First-principles data

crystal & case & functional & remark & interatomic distance of the O–N bond [Å] & highest harmonic frequency from a partial Hessian of the defect atoms only [cm⁻¹] & Bader charge on that O atom [e] & Bader charge on that N atom [e] \\
\hline
N on O's site in amorphous In-Ga-Zn oxide (In:Ga:Zn = 2:1:1) & charge +1, as N bonded to an O, with O bonded to In at 2.11 Å, Zn at 2.15 Å, and N bonded to Ga at 1.90 Å, Ga at 2.02 Å, In at 2.13 Å & r2SCAN meta-GGA & a learned potential made the glass & 1.505 & 830 & -0.88 & -0.91 \\
N-for-O substitution in amorphous In-Zn oxide with 5 In to every 1 Zn & charge +1, as N bonded to an O, with O bonded to In at 2.15 Å, In at 2.32 Å, and N bonded to Zn at 1.97 Å, In at 2.27 Å, In at 2.31 Å & r2SCAN meta-GGA & a learned potential made the glass; in a larger cell the conduction band may take its electrons & 1.522 & 732 & -0.88 & -0.87 \\